Calculated properties

| Compound | Case | Method | Remark | Result |
|---|---|---|---|---|
| otherwise hydrogen-covered germanium (110) surface | reaction GeCl4(g) → GeCl3* + Cl* (dissociative adsorption) at two bonded surface atoms (bare Ge and bare Ge), 1.36 nm² supercell | transition-state theory on HSE06-D3(BJ)//r2SCAN+rVV10 | r2SCAN+rVV10 missed its lab check on barriers | log10 of the rate of crossing the barrier in s⁻¹ (from the gas at 1 Torr, per free site, 300 °C) 3.0; log10 of the rate of crossing the barrier in s⁻¹ (from the gas at 1 Torr, per free site, 400 °C) 2.8; log10 of the rate of crossing the barrier in s⁻¹ (from the gas at 1 Torr, per free site, 500 °C) 2.6; log10 of the rate constant of crossing the barrier in s⁻¹ (from the adsorbed state, 300 °C) 9.6; log10 of the rate constant of crossing the barrier in s⁻¹ (from the adsorbed state, 400 °C) 10.0; log10 of the rate constant of crossing the barrier in s⁻¹ (from the adsorbed state, 500 °C) 10.3 |
| a-SiO2 with 4.1 OH/nm² | etch step (*O)2SiF(OH) + H2O(g) → (*O)SiF(OH)2 + *OH (H2O breaking the Si-O back bond), initial bond lengths at one Si site: Si–F 1.59 Å, Si–O 1.59, 1.61, 1.63 Å, cell area 1.45 nm² | transition-state theory on HSE06-D3(BJ)//r2SCAN+rVV10 | r2SCAN+rVV10 missed its lab check on barriers; one patch of a glass that a learned potential made; one site of one small amorphous model; the reference surface relaxed to a lower form; the surface is metastable, as it has a lower form | log10 of the rate of crossing the barrier in s⁻¹ (from the gas at 1 Torr, per free site, 250 °C) -5.5; log10 of the rate of crossing the barrier in s⁻¹ (from the gas at 1 Torr, per free site, 600 °C) -2.5; log10 of the rate constant of crossing the barrier in s⁻¹ (from the adsorbed state, 25 °C) -11.7; log10 of the rate constant of crossing the barrier in s⁻¹ (from the adsorbed state, 250 °C) -1.6; log10 of the rate constant of crossing the barrier in s⁻¹ (from the adsorbed state, 600 °C) 3.8 |
| otherwise bare GaN(10-10) | reaction H2(g) + CH3* → H* + CH4(g) (exchange with a surface group; the molecule's H atom bonds to the surface group's C atom, and the rest of the molecule stays on the surface) at a surface Ga atom, neighbouring N atom carrying H, lateral cell area 1.32 nm² | transition-state theory on ωB97M-V//r2SCAN+rVV10 | not checked against measurements | log10 of the rate of crossing the barrier in s⁻¹ (from the gas at 1 Torr, per free site, 700 °C) -3.2; log10 of the rate of crossing the barrier in s⁻¹ (from the gas at 1 Torr, per free site, 900 °C) -2.1; log10 of the rate of crossing the barrier in s⁻¹ (from the gas at 1 Torr, per free site, 1100 °C) -1.3 |
| F-covered amorphous HfO2 (6.7 F atoms/nm²) | ligand transfer F* + SOCl2 → Cl* + SOFCl, which hands Cl to a top Hf atom (originally bonded to 5 F and 1 O), 1.19 nm² supercell | transition-state theory on r2SCAN+rVV10 | this method missed its lab check on barriers; a higher saddle may lie on the way; a lower path may exist; one patch of a glass that a learned potential made; the barrier may be largely the molecule's release from another site; the surface is metastable, as it has a lower form | log10 of the rate of crossing the barrier in s⁻¹ (from the gas at 1 Torr, per free site, 150 °C) -3.9; log10 of the rate of crossing the barrier in s⁻¹ (from the gas at 1 Torr, per free site, 250 °C) -3.0; log10 of the rate of crossing the barrier in s⁻¹ (from the gas at 1 Torr, per free site, 350 °C) -2.3; log10 of the rate constant of crossing the barrier in s⁻¹ (from the adsorbed state, 150 °C) -2.2; log10 of the rate constant of crossing the barrier in s⁻¹ (from the adsorbed state, 250 °C) 0.6; log10 of the rate constant of crossing the barrier in s⁻¹ (from the adsorbed state, 350 °C) 2.6 |
| Cl-covered Si(001)-2×1 | reaction Ge2H6(g) + Cl* → GeH3* + GeH3Cl(g) (exchange with a surface group; the two bonds swap partners) at a surface Ge atom next to Ge, 2.36 nm² cell | transition-state theory on r2SCAN+rVV10 | not checked against measurements | log10 of the rate of crossing the barrier in s⁻¹ (from the gas at 1 Torr, per free site, 400 °C) -13.5; log10 of the rate of crossing the barrier in s⁻¹ (from the gas at 1 Torr, per free site, 600 °C) -10.0; log10 of the rate of crossing the barrier in s⁻¹ (from the gas at 1 Torr, per free site, 800 °C) -7.8; log10 of the rate of crossing the barrier in s⁻¹ (from the gas at 1 Torr, per free site, 1000 °C) -6.3; log10 of the rate constant of crossing the barrier in s⁻¹ (from the adsorbed state, 400 °C) -4.6 |
| Si(111), with one OH on each top Si atom | reaction O-H* + MoO2Cl2 → O-MoO2Cl* + HCl (first ligand exchange), 1.15 nm² supercell | transition-state theory on RPBE//r2SCAN+rVV10 | r2SCAN+rVV10 missed its lab check on barriers | log10 of the rate of crossing the barrier in s⁻¹ (from the gas at 1 Torr, per free site, 100 °C) -13.6; log10 of the rate of crossing the barrier in s⁻¹ (from the gas at 1 Torr, per free site, 200 °C) -10.7; log10 of the rate of crossing the barrier in s⁻¹ (from the gas at 1 Torr, per free site, 300 °C) -8.8; log10 of the rate of crossing the barrier in s⁻¹ (from the gas at 1 Torr, per free site, 400 °C) -7.4 |
| clean InN(0001) surface with indium adatoms in a (2×2) arrangement | reaction H2(g) → H* + H* (dissociative adsorption; H goes to the In adatom and H to the In rest atom) at an adatom and the nearest rest atom (bare In and bare In), 1.30 nm² supercell | transition-state theory on HSE06-D3(BJ)//r2SCAN+rVV10 | r2SCAN+rVV10 missed its lab check on barriers; the path was followed in a higher electronic state | log10 of the rate of crossing the barrier in s⁻¹ (from the gas at 1 Torr, per free site, 400 °C) 0.4; log10 of the rate of crossing the barrier in s⁻¹ (from the gas at 1 Torr, per free site, 550 °C) 1.0; log10 of the rate of crossing the barrier in s⁻¹ (from the gas at 1 Torr, per free site, 700 °C) 1.5 |
| H-covered 4H-SiC(000-1) with bilayer steps | reaction SiCl2(g) + H* → SiHCl2* (insertion in a surface bond) at a surface Si atom at a step's edge, 2.62 nm² cell | transition-state theory on r2SCAN+rVV10 | not checked against measurements | log10 of the rate of crossing the barrier in s⁻¹ (from the gas at 1 Torr, per free site, 1100 °C) 0.8; log10 of the rate of crossing the barrier in s⁻¹ (from the gas at 1 Torr, per free site, 1350 °C) 1.1; log10 of the rate of crossing the barrier in s⁻¹ (from the gas at 1 Torr, per free site, 1600 °C) 1.2; log10 of the rate constant of crossing the barrier in s⁻¹ (from the adsorbed state, 1100 °C) 9.0; log10 of the rate constant of crossing the barrier in s⁻¹ (from the adsorbed state, 1350 °C) 9.5; log10 of the rate constant of crossing the barrier in s⁻¹ (from the adsorbed state, 1600 °C) 9.9 |